Formula & Symmetry & Functional & Remark & net magnetization [μ_B/atom] \\
\hline
Tl$_{3}$WO$_{3}$F$_{3}$ & P2$_{1}$, #4 & r2SCAN+rVV10 & - & 0.0 \\
Lu$_{2}$Mn$_{3}$Ru & P6$_{3}$/mmc, #194 & r²SCAN & - & 0.0 \\
Ba$_{2}$MnPb$_{2}$ & Ibam, #72 & r²SCAN & - & 0.0 \\
LaPtP & I4$_{1}$md, #109 & r²SCAN & - & 0.0 \\
TaRu & P4/mmm, #123 & PBE & - & 0.0 \\
Rb$_{2}$NaOsO$_{6}$ & P4mm, #99 & r²SCAN & the magnetic order is undecided & 0.1 \\
Cs$_{2}$ReI$_{6}$ & Fm$\bar{3}$m, #225 & PBE & - & 0.0 \\
K$_{2}$CrF$_{5}$ & P4/mmm, #123 & r2SCAN+U+rVV10 & - & 0.0 \\
LaCu$_{3}$Fe$_{4}$O$_{12}$ & C2/m, #12 & HSE06 & - & 0.0 \\
Ba$_{2}$UHfO$_{6}$ & Fm$\bar{3}$m, #225 & r²SCAN & - & 0.2 \\
NaTaO3 & Fd-3m & r²SCAN & - & 0.0 \\
CsLi$_{2}$AsS$_{4}$ & I$\bar{4}$2m, #121 & r²SCAN & - & 0.0 \\
AcBe$_{2}$F$_{7}$ & Cm, #8 & r2SCAN+rVV10 & - & 0.0 \\
NaBrF$_{4}$ & I4/mcm, #140 & PBE & - & 0.0 \\
BeUN$_{2}$ & P4/mmm, #123 & r²SCAN & - & 0.0 \\
Zr$_{5}$Al$_{4}$ & P6$_{3}$/mcm, #193 & r²SCAN & - & 0.0 \\
Cd$_{3}$GaSb$_{3}$ & Pna2$_{1}$, #33 & r2SCAN+rVV10 & - & 0.0 \\
Li$_{2}$PdH$_{6}$ & Fm$\bar{3}$m, #225 & r²SCAN & - & 0.0 \\
K$_{2}$Fe$_{3}$O$_{2}$F$_{7}$ & C2, #5 & r2SCAN+U & - & 0.0 \\
KAu3S2 & R-3m & HSEsol & - & 0.0 \\
Zr2Ir2Si & C2/m & PBE & - & 0.0 \\
MgFeO$_{2}$(OH)$_{2}$ & P1, #1 & r2SCAN+rVV10 & - & 0.0 \\
MnFeO$_{3}$ & Cc, #9 & r2SCAN+U & - & 0.0 \\
SnVCl$_{4}$ & I2$_{1}$2$_{1}$2$_{1}$, #24 & PBE+U & - & 0.0 \\
Y$_{2}$MnCo$_{3}$ & Pmna, #53 & r²SCAN & - & 1.0 \\
BaPbVI$_{6}$ & R3, #146 & PBE & - & 0.3 \\
Cu$_{2}$Cr$_{4}$TeSe$_{5}$Cl$_{2}$ & P2$_{1}$, #4 & r²SCAN & - & 0.9 \\
Ra$_{2}$GdWO$_{6}$ & P6$_{3}$/mmc, #194 & r2SCAN+U & the magnetic order is undecided & 0.0 \\
Ta4Be2C3N3 & R-3m & r²SCAN & - & 0.0 \\
Ca$_{4}$Au$_{3}$In & Im$\bar{3}$m, #229 & r²SCAN & - & 0.0 \\
ZrOs & Pm$\bar{3}$m, #221 & r²SCAN & - & 0.0 \\
LiNbO3-type FeInO$_{3}$ & - & HSE06 & - & 0.0 \\